First-principles data

crystal & space group & case & method & remark & result \\
\hline
LaMgNi2Ga2 & P-3m1 & - & BLYP & - & electronic DOS in a window of about ±0.2 eV centered on the Fermi energy 0.662 states/eV per atom \\
La4SnSe3 & I4/mmm & +0.8% uniaxial strain along [100] & r2SCAN+SOC & - & electronic DOS in a window of about ±0.2 eV centered on the Fermi energy 0.441 states/eV per atom \\
intermetallic PdCo$_8$ & #139 & +2% biaxial strain in the (001) plane & DFT (r2SCAN) & - & electronic DOS in a window of about ±0.2 eV centered on the Fermi energy 0.734 states/eV per atom; near-E$_F$ spin polarization -62.85 %; largest atomic spin magnetic moment 1.996 μB; E$_{strain}$ 5.290 meV atom⁻¹; average in-plane stress (tensile positive) 3.543 GPa \\
Ge$_2$Sb$_2$O & #36 & - & optB86b-vdW & doubtful: it relaxed to a cell whose proportions differ from the given one's by over 8% & electronic DOS in a window of about ±0.2 eV centered on the Fermi energy 0.196 states/eV per atom \\
TaZn2Si & P4/mmm & - & DFT (PBEsol) & - & electronic DOS in a window of about ±0.2 eV centered on the Fermi energy 0.465 states/eV per atom; avg. Fermi velocity v$_F$ 5.786 10⁵ m/s; G$_H$ 62.39 GPa; E$_{Hill}$ 164.2 GPa; elastic stiffness coefficient c$_{11}$ 230.9 GPa; elastic stiffness coefficient c$_{12}$ 118.7 GPa \\
intermetallic VCo$_3$Al$_2$ & #123 & - & rVV10 & - & electronic DOS in a window of about ±0.2 eV centered on the Fermi energy 0.696 states/eV per atom; near-E$_F$ spin polarization 77.57 %; largest atomic spin magnetic moment 0.723 μB \\
intermetallic MgTiTa & #129 & - & WC & - & electronic DOS in a window of about ±0.2 eV centered on the Fermi energy 0.952 states/eV per atom \\
SrAlO3 & Pm-3m & +3% shear strain between [110] and [001] & WC & - & electronic DOS in a window of about ±0.2 eV centered on the Fermi energy 0.740 states/eV per atom; E$_{strain}$ 2.286 meV atom⁻¹; stress in shear 2.300 GPa \\
TiPtSSe$_3$ & #6 & -0.75% biaxial strain in the (100) plane & DFT (LDA) & - & electronic DOS in a window of about ±0.2 eV centered on the Fermi energy 0.067 states/eV per atom \\
CoAuIn3 & P3m1 & at 3 GPa & DFT (r2SCAN) & - & electronic DOS in a window of about ±0.2 eV centered on the Fermi energy 0.308 states/eV per atom; directionally averaged bare plasma frequency 4.298 eV; in-plane Drude plasma frequency 4.731 eV; Drude plasma energy ħω_p along the c axis 3.265 eV; direction-averaged resistivity scaling figure of merit (ρ$_{0λ}$) 19.04 10⁻¹⁶ Ω m²; ρ$_{0λ}$ within the basal plane 15.89 10⁻¹⁶ Ω m² \\
ZnInGaGeN4 & Pm & - & optB88-vdW & - & electronic DOS in a window of about ±0.2 eV centered on the Fermi energy 0.024 states/eV per atom \\
PtPdTe$_3$S & #156 & - & rev-vdW-DF2 & - & electronic DOS in a window of about ±0.2 eV centered on the Fermi energy 0.504 states/eV per atom \\
BaSrMg & F-43m & on the lattice of BaSrIn & rev-vdW-DF2 & - & electronic DOS in a window of about ±0.2 eV centered on the Fermi energy 1.544 states/eV per atom; avg. Fermi velocity v$_F$ 2.789 10⁵ m/s \\
intermetallic MgYIr$_2$Ga$_2$ & #164 & +2% biaxial strain in the (0001) plane & BLYP & - & electronic DOS in a window of about ±0.2 eV centered on the Fermi energy 0.325 states/eV per atom \\
La$_2$Ag$_2$SiGa & #156 & - & BEEF-vdW & - & electronic DOS in a window of about ±0.2 eV centered on the Fermi energy 0.860 states/eV per atom \\
intermetallic Cu$_2$Pt & #227 & - & DFT (LDA) & - & electronic DOS in a window of about ±0.2 eV centered on the Fermi energy 0.327 states/eV per atom \\